Calculated properties

[r²SCAN] Hf1 In1 V4 (F-43m): total magnetic moment per atom = 0.0 μB per atom
[r²SCAN] Co1 Ni1 Rh1 (I4mm): total magnetic moment per atom = 1.2 μB per atom
[r²SCAN] Ge1 Se1 U1 (I4/mmm): total magnetic moment per atom = 0.0 μB per atom
[r2SCAN+U] Ce1 O6 Sr2 U1 (P21/c): total magnetic moment per atom = 0.0 μB per atom
[r²SCAN] Ca2 O13 Si3 Y3 (P63/m): total magnetic moment per atom = 0.0 μB per atom
[r²SCAN] Bi1 La5 Ni2 (I4/mcm): total magnetic moment per atom = 0.1 μB per atom
[r²SCAN] Co5 In1 La11 (C2/m): total magnetic moment per atom = 0.0 μB per atom
[r²SCAN] Cr1 Ga1 N1 V1 (P-3m1): total magnetic moment per atom = 0.0 μB per atom
[r2SCAN+rVV10] C12H10CoN6O6 (P21/c): total magnetic moment per atom = 0.1 μB per atom
[r²SCAN] Cu5 Ni6 Zn1 (Immm): total magnetic moment per atom = 0.1 μB per atom
[r²SCAN] Al2 Np2 O5 (P4/mmm): total magnetic moment per atom = 0.0 μB per atom
[r²SCAN] As1 H1 Pu1 Rh1 (P4/nmm): total magnetic moment per atom = 0.0 μB per atom